Simulation summary

Calculations on NaMgAs (P4/nmm) (+2.4% biaxial strain in the (001) plane) with PBE yield an energy difference ΔE with respect to the unstrained lattice of 4.993 meV per atom and an average in-plane stress (σxx + σyy)/2 (tensile > 0) of 1.472 GPa.

Calculations on Mo3NbSe8 (Pmm2, no. 25) ((001) biaxial strain, ε = -1.5%) with PBE+D3(BJ) yield an energy difference ΔE with respect to the unstrained lattice of 4.105 meV per atom and an average in-plane stress (σxx + σyy)/2 (tensile > 0) of -2.115 GPa.

With PET-MAD-S 1.6+D3(BJ) (machine-learned potential), we obtain for AlBNP (P-6m2) (-1.5% uniaxial strain along [11-20]) an energy difference ΔE with respect to the unstrained lattice of 4.164 meV per atom and an axial stress under uniaxial loading (tensile positive) of -6.190 GPa.

With PET-OMAD-S (machine-learned potential), we obtain for Ir6MoTi5 (Pm, no. 6) ((010) in-plane biaxial strain of +1.5%, no out-of-plane cell relaxation) an energy difference ΔE with respect to the unstrained lattice of 9.922 meV per atom and an average in-plane stress (σxx + σyy)/2 (tensile > 0) of 6.976 GPa.

With PBEsol, we obtain for tetragonal TiPbO3 (P4mm, no. 99) (uniaxial [110] strain of +4.5%, laterally clamped) an energy difference ΔE with respect to the unstrained lattice of 19.33 meV per atom and an axial stress under uniaxial loading (tensile positive) of 10.90 GPa.

Calculations on TiHfO4 (P2_1/m, no. 11) (+1.2% [010] uniaxial strain) with SevenNet-l3i5+D3(BJ) (machine-learned potential) yield an energy difference ΔE with respect to the unstrained lattice of 0.729 meV per atom and an axial stress under uniaxial loading (tensile positive) of 1.796 GPa.

Calculations on TaNbC2 (R-3m) (+0.75% biaxial strain in the (0001) plane) with PET-MAD-S 1.6 (machine-learned potential) yield an energy difference ΔE with respect to the unstrained lattice of 1.266 meV per atom and an average in-plane stress (σxx + σyy)/2 (tensile > 0) of 2.452 GPa.

Calculations on Hg3Cd5Te8 (Pm, no. 6) ((010) biaxial strain, ε = -3%) with PET-OMAD-S (machine-learned potential) yield an energy difference ΔE with respect to the unstrained lattice of 9.828 meV per atom and an average in-plane stress (σxx + σyy)/2 (tensile > 0) of -1.415 GPa.

Calculations on CaCuP (P63/mmc) (-1% biaxial strain in the (0001) plane) with SevenNet-0 (machine-learned potential) yield an energy difference ΔE with respect to the unstrained lattice of 2.198 meV per atom and an average in-plane stress (σxx + σyy)/2 (tensile > 0) of -1.928 GPa.

Calculations on GaIn3PSb2As (Pmm2, no. 25) (-2% [001] uniaxial strain) with PET-OMat-S (machine-learned potential) yield an energy difference ΔE with respect to the unstrained lattice of 1.747 meV per atom and an axial stress under uniaxial loading (tensile positive) of -0.885 GPa.

With PBE, we obtain for Pt4GeSi3 (Pmc2_1, no. 26) (+2% [010] uniaxial strain) an energy difference ΔE with respect to the unstrained lattice of 3.038 meV per atom and an axial stress under uniaxial loading (tensile positive) of 3.159 GPa.

With PET-OMat-S+D3(BJ) (machine-learned potential), we obtain for Zn2MgO3 (P3m1, no. 156) ((10-10) biaxial strain, ε = -3%) an energy difference ΔE with respect to the unstrained lattice of 11.57 meV per atom and an average in-plane stress (σxx + σyy)/2 (tensile > 0) of -4.993 GPa.